Crystal; System; Functional; Remark; Result
Li diffusion along the coincidence interface of Rh(111) with Al-terminated α-Al2O3(0001); matched at 3:1 surface cells, rotated by 30°, Al2O3 strained by -2.2% and -2.2%; r²SCAN; "this method missed its lab check; an idealized interface; the cell's two interfaces act on each other across the thin layer"; "energy of the substitutional Li above the most stable state of Li there 0.34 eV; energy of the pair of substitutional Li and a vacancy on Rh sites above the most stable state of Li there 0.62 eV; energy of the Li interstitial or interstitialcy above the most stable state of Li there 0.00 eV"
vapor-phase protolysis SiH(CH3)2(N(CH3)2) + H2 → SiH2(CH3)(N(CH3)2) + CH4; -; PW6B95-D3(BJ)//ωB97X-D3(BJ); the same calculation in ωB97M-V missed its lab check on activation energies; activation enthalpy at 298 K (from separated reactants, singlet path) 262.5 kJ/mol